Q: What does r2SCAN+rVV10 give for monoclinic InSe3Te (space group P2_1/m)?
A: The average net Bader charge per In atom is 1.21 e, the average net Bader charge per Te atom is 0.67 e and the average net Bader charge per Se atom is -0.62 e.

Q: What does r2SCAN+rVV10 give for K2PmErTe4 (space group P2/m)?
A: The average net Bader charge per K atom is 0.79 e, the average net Bader charge per Pm atom is 1.78 e, the average net Bader charge per Er atom is 1.82 e and the average net Bader charge per Te atom is -1.29 e.

Task: estimate the r2SCAN+rVV10 result for orthorhombic N2Pr4Te3 (space group Pnma).
Answer: average net Bader charge per Pr atom 1.83 e, average net Bader charge per N atom -1.73 e and average net Bader charge per Te atom -1.28 e

Task: estimate the r2SCAN result for monoclinic BiGd3O3 (space group C2/m).
Answer: average net Bader charge per Gd atom 1.95 e, average net Bader charge per Bi atom -1.60 e and average net Bader charge per O atom -1.42 e

Task: estimate the r2SCAN+U result for orthorhombic O4VZr (space group Cmmm).
Answer: average net Bader charge per Zr atom 2.70 e, average net Bader charge per V atom 2.26 e and average net Bader charge per O atom -1.24 e

Q: What does r2SCAN+U give for RbMn(SO4)2 (space group C2/m)?
A: The average net Bader charge per Rb atom is 0.92 e, the average net Bader charge per Mn atom is 1.97 e, the average net Bader charge per S atom is 4.09 e and the average net Bader charge per O atom is -1.38 e.

Task: estimate the r2SCAN result for trigonal AuNb3V8 (space group P3m1).
Answer: average net Bader charge per Nb atom 0.51 e, average net Bader charge per V atom 0.01 e and average net Bader charge per Au atom -1.57 e

Task: estimate the r2SCAN+U result for tetragonal Ni2O6Sr3 (space group I4/mmm).
Answer: average net Bader charge per Sr atom 1.59 e, average net Bader charge per Ni atom 1.32 e and average net Bader charge per O atom -1.24 e